First-principles data

At the DFT (r2SCAN) level, ScZr₃Ti₂ [P6̄2m] shows an average net Bader charge per Sc atom of 1.17 e, an average net Bader charge per Zr atom of -0.31 e and an average net Bader charge per Ti atom of -0.12 e.
According to r²SCAN+U, Sr₆UO₈ [Fm3̄m] has a shear modulus G of 51.1 GPa, a tensile modulus of 128 GPa, a Poisson ratio (ν) of 0.25, a density of 5.43 g/cm^3, a bulk modulus under hydrostatic loading of 85.3 GPa and a universal anisotropy index (5G_V/G_R + K_V/K_R − 6) of 0.00.
At the DFT (r2SCAN) level, Ca₃HfRh₄ [P4/mmm] shows a reflectivity (450 nm) of 40 %, a reflectivity (550 nm) of 53 %, a reflectivity (633 nm) of 60 % and a reflectivity (650 nm) of 62 %.
According to DFT (r2SCAN), Pr₈B₇Cl₇ [P1̄] has a C45 of 0.0 GPa, a C46 of 0.0 GPa and a C56 of -3.6 GPa.
At the DFT (r2SCAN) level, Ag3Au7Zn2 [P2/m] shows an average interband contribution to Im(ε) in the 800–2500 nm range of 44.
At the DFT (r2SCAN) level, Ta₃W₄Cr [P4/mmm] shows an E_f of -0.01 eV per atom.
At the DFT (r2SCAN) level, YIr₂GaSi [P4/nmm] shows an E_f of -1.04 eV per atom.
At the r²SCAN with spin–orbit coupling level, C₁₅H₁₂O₂ [P2₁] shows a VB spin splitting of 0.00 meV and a conduction-band spin splitting Δ_c of 0.00 meV.
According to DFT (r2SCAN), ordered Sr₀.₅Ca₀.₅Cu₂ [Immm] has a hyperbolic window width of 0.00 eV and an average interband contribution to Im(ε) in the 800–2500 nm range of 19.
At the r²SCAN+rVV10 level, C4H10Sb [P-1] shows a number of electrons in occupied 2p states per C atom of 3.4, a normalized first moment of the occupied C 2p projected density of states about the VBM of -5.99 eV, a number of electrons in occupied 5s states per Sb atom of 1.6, a normalized first moment of the occupied Sb 5s projected density of states about the VBM of -8.53 eV, a number of electrons in occupied 5p states per Sb atom of 2.9 and a normalized first moment of the occupied Sb 5p projected density of states about the VBM of -2.74 eV.
According to DFT (r2SCAN), MgAgAs-type ErPtSb has a C11 of 183 GPa, a C12 of 77.8 GPa and a C44 of 58.3 GPa.
At the DFT (r2SCAN) level, Pt₉ZnAl₂ [P4/mmm] shows a ⟨V_Bader⟩(Pt) of 17.4 Å³, a ⟨V_Bader⟩(Zn) of 9.8 Å³ and a ⟨V_Bader⟩(Al) of 5.0 Å³.